At the r²SCAN level, Ca5Ni16H19 in No. 123 shows a net moment of 0.15 μB/atom.
According to r²SCAN+rVV10, Y2ZrGeSe6 in No. 58 has a net moment of 0.00 μB/atom.